formula & system & method & remark & result \\
\hline
OH-terminated α-cristobalite SiO2(101) bearing 4.9 single Si–OH groups per square nanometer & Ta atom (in Cl3HTa; bonded to H and 3 Cl, and to 2 O of the surface) of the adsorbed product of the step O-TaCl4* + SiH4 → O-TaHCl3* + SiH3Cl (earlier: TaCl5 binds at O-H and loses Cl as HCl), coverage 0.61 per nm² & PBEsol ΔSCF on r2SCAN+rVV10 geometries & not checked against measurements; the product may have lower forms; less sure for a transition metal in a compound & Ta 4f7/2 core-level shift with respect to Ta bound to 5 Cl atoms in gaseous TaCl5 -1.20 eV \\
θ-TaN(0001), with a full layer of NH in the places of the next N & surface Ta atom (bonded to 6 N; 4.1 Å below the surface's top heavy atom; one of 12 alike) & PBEsol ΔSCF on r2SCAN+rVV10 geometries & its lab check passed, but had no case like this; an idealized termination; the slab is probably too thin, so it may be 0.4 eV off & Ta 4f7/2 relative binding energy (substrate line set to zero) -0.44 eV \\